DFT results

crystal, space group, case, functional, remark, result
Y2Sc3SiTe5, C2/m, -, MACE-MPA-0 (machine-learned potential), -, enthalpy of formation -1.21 eV atom⁻¹
NbW3Pt2Al6, R3m, -, r²SCAN, -, bulk modulus 204 GPa
AgAuAl₂O₄(112̄0) surface, P6̄m2, 5.8 Å film, vdW-DF-C09, doubtful: it includes the strain energy of another functional's geometry, surface energy per unit area 1.77 J m-2
NaBaAgSnSe₄(1 0 0) surface, I4̄, 7.4 Å film, HSE, -, ionization energy 6.03 eV